First-principles data

CoFeVO5 (space group Pnma) by r2SCAN+U -> bulk modulus B0 115 GPa
Co2NiB (space group Pnma, No. 62) by r²SCAN -> bulk modulus B0 234 GPa
La2CuIn (space group Fm-3m, No. 225) by PBEsol -> bulk modulus B0 53 GPa
Ni8Pt (space group I4/mmm) by r²SCAN -> bulk modulus B0 224 GPa
Sc3Zr3Si2P4S24Cl (space group P1, No. 1) by r2SCAN+rVV10 -> bulk modulus B0 17 GPa
Ba2NbMoO6 (space group I41/amd, No. 141) by r²SCAN -> bulk modulus B0 168 GPa
MnFeAs (space group Cmc21, No. 36) by r²SCAN -> bulk modulus B0 79 GPa
V4Rh (space group C2/m, No. 12) by r²SCAN -> bulk modulus B0 221 GPa
Al4CON2 (space group Pmn21, No. 31) by r²SCAN -> bulk modulus B0 186 GPa
Hf5Co8Rh2In5 (space group I4/m) by r²SCAN -> bulk modulus B0 152 GPa
RhPdSn (space group Pnma) by r²SCAN -> bulk modulus B0 169 GPa
ZrVO3 (space group Pna21, No. 33) by r2SCAN+U -> bulk modulus B0 149 GPa